DFT results

| compound | space group | theory | average electron effective mass [m_0] |
|---|---|---|---|
| La2PuTaN5 | Cmc21 | DFT-r2SCAN | 1.10 |
| C₄H₆Ag₂F₆O₇S₂ | P-1 | r2SCAN+rVV10 | 1.40 |
| Zn₂Mn(PO₄)₂ | P2₁/c | r2SCAN+U | 0.48 |
| Sr₄MnRuO₈ | Cmmm | r2SCAN+U | 6.50 |